Simulation summary

When MnGaAl3 (Imma) is calculated with DFT (r2SCAN), the plasma frequency is 2.69 eV, the rms Fermi velocity is 3.75 ×10⁵ m/s, the resistivity times mean free path is 28.4 ×10⁻¹⁶ Ω m², the lowest plasma frequency is 2.54 eV, the highest plasma frequency is 2.91 eV and the resistivity times mean free path along best axis is 25.9 ×10⁻¹⁶ Ω m².
We ran DFT (r2SCAN) on BaMg2NiIn (P4/mmm) and found that its field gradient Vzz (Mg) is -3.08 ×10²¹ V/m², its field gradient's asymmetry (Mg) is 0.20, its quadrupole coupling size (Mg) is 14.8 MHz, its highest NQR line (Mg) is 4.41 MHz, its field gradient Vzz (In) is -23.0 ×10²¹ V/m² and its field gradient's asymmetry (In) is 0.00.
When Sc4Hf3TiN8 (R-3m) is calculated with DFT (r2SCAN), the elastic constant (C11) is 492 GPa, the elastic constant (C12) is 116 GPa, the elastic constant (C13) is 125 GPa, the elastic constant (C33) is 481 GPa, the elastic constant (C44) is 188 GPa and the elastic constant (C14) is -8.2 GPa.
We ran r2SCAN+rVV10 on Ba7BiS5 (Cmcm) and found that its electrons per atom (filled shells, Ba 5p) is 6.0, its band centre from the Fermi level (filled shells, Ba 5p) is -14.27 eV, its electrons per atom (filled shells, Bi 6s) is 1.8, its band centre from the Fermi level (filled shells, Bi 6s) is -10.10 eV, its electrons per atom (filled shells, Bi 6p) is 4.9 and its band centre from the Fermi level (filled shells, Bi 6p) is -1.64 eV.
We ran DFT (r2SCAN) on Pd8Bi2Sb (Immm) and found that its permittivity at 633 nm (ε1) is -6.5 and its permittivity at 633 nm (ε2) is 18.
When LaZn2Sb2 (Cmcm) is calculated with DFT (r2SCAN), the states at Fermi level with spin-orbit coupling is 0.36 per eV per atom.
We ran DFT (r2SCAN) on Sr2RhPd3Sn4 (P-4m2) and found that its volume is 22.9 Å³ per atom.
We ran DFT (r2SCAN) on SrCu3S3 (P63/m) and found that its nearest neighbours (Cu–S) is 2.20 Å and its nearest neighbours (Sr–S) is 3.01 Å.